Calculated properties

Compound & Symmetry & System & Theory & Remark & Result \\
\hline
cubic magnesium zirconium nitride MgZr$_3$N & Pm$\bar{3}$m, cubic & neutral point defect Mg$_{Zr}$, 35-atom simulation cell, with respect to the elemental phases & r2SCAN+rVV10+SOC & doubtful: it includes the strain energy of another functional's geometry & formation energy 1.0 eV \\
monoclinic intermetallic La$_2$CeSn$_3$Bi$_6$ & C2/m, monoclinic & - & hybrid DFT (HSE06) & - & electronic density of states near the Fermi level (within about 0.4 eV) 0.584 states/eV per atom \\
orthorhombic Rb$_2$GeClBr$_3$ & Immm, orthorhombic & - & DFT-LDA & - & directional harmonic mean hole mass ⟨1/m$_h$*⟩⁻¹ 0.191 m0 \\
monoclinic Sc$_2$Bi$_2$Sb$_2$Te$_9$ & Cm, monoclinic & ultrathin sheet, 2-layer slab & rVV10 & - & calculated direct band gap 0.908 eV \\